Simulation summary

β-Si3N4(0001) with 6.0 OH and 6.0 NH per nm², carrying the product of O-H* + Ru(PhEt)(Et-chd) → O-Ru(PhEt)(Et-chd·H)*, reaction Ru(PhEt)(Et-chd·H)* + H2 → Ru(Et-chd·H)(H2)* + PhEt (with further changes of bonds), 1.50 nm² cell | optB88-vdW//r2SCAN+rVV10 (remark: not checked against measurements; other bonds change too; the slab has a lower form) | energy of the separated products relative to the separated reactants: -0.03 eV